DFT results

Crystal; Symmetry; System; Theory; Result
tetragonal scheelite BVO; -; (0 0 1) facet; r2SCAN+rVV10; surface energy per unit area 0.63 J m⁻²
Hf16Ta2CdGa4C12Bi4; P-3m1; -; r2SCAN+rVV10; "ρ_calc 11.86 g/cm3; energy above the convex hull of competing phases 9 meV/atom; cohesive energy (E_coh) 7.00 eV atom⁻¹; electronic density of states at the Fermi level N(EF) 0.24 per eV per atom"
Sr3SiO5; P4/ncc; -; a calculation of Ce³⁺'s light (r2SCAN+U ΔSCF and a learned potential's force constants); linewidth of each of the two Ce(III) emission sub-bands at room temperature 289 meV
Sc-Ni-Pd compound Sc4NiPd3; Im-3m; (2 1 1) facet, no spin; r²SCAN; surface energy per unit area 1.45 J m⁻²
NbMoN3 (niobium molybdenum nitride); Cmcm; (0 2 1) facet; r²SCAN; workfunction 5.45 eV
Mg13InTe7Se7; R3; -; HSEsol; calculated bandgap 0.93 eV
Cs2Ba2Ca3H8S2; I4/mmm; -; r²SCAN; bulk modulus B 31 GPa
K2Hf(PO4)2; P-3; -; G₀W₀@r2SCAN; calculated Eg (G0W0) 8.25 eV
RbCdBrCl2; P4/mbm; (101) surface; r2SCAN+rVV10; surface energy per unit area 0.31 J m⁻²
RhIn2; Fddd; -; r²SCAN; "ρ_calc 9.30 g/cm3; energy above the convex hull of competing phases 24 meV/atom; cohesive energy (E_coh) 3.83 eV atom⁻¹; electronic density of states at the Fermi level N(EF) 0.48 per eV per atom"
Cu12Zn6GeSi5Te12S12; C2; -; r2SCANh; net spin moment 0.00 μB/atom
Nb5N6; Cmmm; -; r²SCAN; net spin moment 0.00 μB/atom
Sc4As3Se; P-3m1; -; r²SCAN; average volume per atom 20.8 Å³ per atom
CsAlWSi2N5; P3m1; -; r2SCAN+rVV10; formation energy -1.09 eV atom⁻¹
YRhO3 (yttrium rhodium oxide); Pnma; -; HSE06; "calculated minimum direct band gap 2.63 eV; calculated SOC-corrected band gap 2.60 eV"
BaSc2S4 (barium scandium sulfide); Pnma; -; r²SCAN; formation energy -2.32 eV atom⁻¹